First-principles data

With CCSD(T)//ωB97X-D3(BJ), we obtain for the gas-phase dissociative ionization e⁻ + ScPhCl2 → ScPhCl + Cl⁺ + 2 e⁻ (remark: not checked against measurements) a reaction threshold energy from thermochemistry at 0 K of 18.27 eV.